First-principles data

Cd₂CoBr₆ (P3̄1m), (112̄3) slab; r2SCAN+rVV10; specific surface energy: 0.24 J/m2
Co₂Ga₂Ge (P3̄m1), (0001) slab, without spin polarization; r²SCAN; specific surface energy: 1.64 J/m2
HoNi₅Ga₇ (Imm2), (0 0 1) slab, without spin polarization; r²SCAN; specific surface energy: 1.36 J/m2
ScIr32In15B32 (C2/m), (11-1) surface; r²SCAN; specific surface energy: 1.41 J/m2
PrCu₂Ge₂ (I4/mmm), (1 0 4) slab; r²SCAN; specific surface energy: 1.17 J/m2
Co₂AlSi₂ (P3̄m1), (112̄0) slab, without spin polarization; r²SCAN; specific surface energy: 1.82 J/m2
ZnGaPbBi3 (Imm2), (017) surface; r2SCAN+rVV10; specific surface energy: 0.45 J/m2
TaW₁₅B₁₆ (C2), (0 1 0) slab; r²SCAN; specific surface energy: 2.64 J/m2